Within DFT-r2SCAN, an extra Be atom in amorphous WN (relaxed from the largest voids, mean over sites) (remark: a learned potential made the glass) is found to have a magnetic moment of Be (at rest) of 0.0 μB and a distance from Be to its nearest atom (at rest) of 1.66 Å.

an excess Be atom in non-crystalline W2N (relaxed from the largest voids, mean over sites) was studied in DFT-r2SCAN (remark: a learned potential made the glass), where its magnetic moment of Be (at the easiest hop's saddle) equals 0.0 μB and its distance from Be to its nearest atom (at the easiest hop's saddle) equals 1.60 Å.